Computed values

Q: What does harmonic transition-state theory on RPBE//rev-vdW-DF2 give for the reaction Ru(cymene)* + O* → Ru* + cyclo[C(CH(CH3)2)CHCHC(CH3)(O)CHCH]* on Ru(10-15) (cymene: p-cymene) (remark: an adsorbate's ring lies on the surface, and has nearly left its metal; only an estimate, as no saddle converged)?
A: The log10 of the forward rate constant in s⁻¹ (200 °C, per site at unit coverages) is -21.9, the log10 of the forward rate constant in s⁻¹ (300 °C, per site at unit coverages) is -15.9 and the log10 of the forward rate constant in s⁻¹ (400 °C, per site at unit coverages) is -11.7.